compound & system & functional & remark & result \\
\hline
splitting of CCCHCCC* into co-products CHCCC* and C2* on the (321) face of molybdenum & - & RPBE//rev-vdW-DF2 & not checked against measurements & ΔE of reaction with adsorbates at infinite separation -0.47 eV \\
clean (0001) facet of Ru & reaction [C4H7O]* + Ru(dmbd)(CO)3 → [C4H7O]Ru(dmbd)(CO)2* + CO (Ru(dmbd)(CO)3 = tricarbonyl(2,3-dimethylbutadiene)ruthenium) at a full inhibitor layer of butanal (bound by butanal → C4H7O* + ½ H2; 3.8 per nm²), less one molecule per cell,, cell footprint 1.57 nm² & rev-vdW-DF2//r2SCAN+rVV10 & not checked against measurements & reaction energy from the separated reactants to the separated products -0.54 eV \\